{"formula": "Sr2AlSbO6", "sg": "Fm-3m", "xc": "r2SCAN", "density [g cm⁻³]": 5.94, "E_hull (compound itself excluded from the hull) [meV per atom]": -41, "E_coh [eV/atom]": 5.46}
{"formula": "Na2EuHg2", "sg": "#164", "xc": "PBE", "density [g cm⁻³]": 6.20, "E_hull (compound itself excluded from the hull) [meV per atom]": 84, "E_coh [eV/atom]": 1.16, "D(EF) [per eV per atom]": 0.65}
{"formula": "SrZnBiH", "sg": "#186", "xc": "r2SCAN", "density [g cm⁻³]": 6.57, "E_coh [eV/atom]": 2.60}
{"formula": "LiBaVO4", "sg": "#173", "xc": "r2SCAN", "density [g cm⁻³]": 4.00, "E_hull (compound itself excluded from the hull) [meV per atom]": 36, "E_coh [eV/atom]": 5.69}
{"formula": "LiBiCr2O6", "sg": "#146", "xc": "r2SCAN", "density [g cm⁻³]": 6.59, "E_hull (compound itself excluded from the hull) [meV per atom]": 157, "E_coh [eV/atom]": 4.66, "D(EF) [per eV per atom]": 0.36}
{"formula": "Bi2Se3", "sg": "Immm", "xc": "r2SCAN+rVV10", "density [g cm⁻³]": 7.14, "E_hull (compound itself excluded from the hull) [meV per atom]": 77, "E_coh [eV/atom]": 3.00, "measured": "Bi2Se3 (R-3m): cohesive energy = 2.62 eV per atom (heats of formation); Bi2Se3 (tetradymite, R-3m): density = 7.51 g/cm³"}
{"formula": "Cs3SbO4", "sg": "#121", "xc": "r2SCAN+rVV10", "density [g cm⁻³]": 4.75, "E_hull (compound itself excluded from the hull) [meV per atom]": 54, "E_coh [eV/atom]": 3.78}
{"formula": "Dy2GeI2", "sg": "#164", "xc": "r2SCAN+rVV10", "density [g cm⁻³]": 6.71, "E_hull (compound itself excluded from the hull) [meV per atom]": -51}
{"formula": "AcI3 (actinium iodide)", "sg": "#176", "xc": "PBEsol", "density [g cm⁻³]": 6.22}
{"formula": "RbAlSb2", "sg": "#4", "xc": "r2SCAN+rVV10", "density [g cm⁻³]": 4.20, "E_coh [eV/atom]": 2.96}
{"formula": "double perovskite Ca2MnReO6", "sg": "#14", "xc": "r2SCAN+U", "density [g cm⁻³]": 5.83, "E_hull (compound itself excluded from the hull) [meV per atom]": -34}
{"formula": "NbV2In", "sg": "Fm-3m", "xc": "r2SCAN", "density [g cm⁻³]": 7.59, "E_hull (compound itself excluded from the hull) [meV per atom]": -67, "E_coh [eV/atom]": 4.69}
{"formula": "Mn3Fe2CrO8", "sg": "#160", "xc": "r2SCAN+U", "density [g cm⁻³]": 4.89, "E_hull (compound itself excluded from the hull) [meV per atom]": 146}
{"formula": "MnSO4 (manganese sulfate)", "sg": "#141", "xc": "r2SCAN+U", "density [g cm⁻³]": 3.76, "E_hull (compound itself excluded from the hull) [meV per atom]": 45, "measured": "MnSO4 (α, Cmcm): density = 3.46 g/cm³ (X-ray density, from lattice constants)"}
{"formula": "K2C3O7", "sg": "C2", "xc": "r2SCAN", "density [g cm⁻³]": 2.07, "E_coh [eV/atom]": 5.33}
{"formula": "FeVF6", "sg": "R-3", "xc": "r2SCAN", "density [g cm⁻³]": 3.65, "E_coh [eV/atom]": 4.78}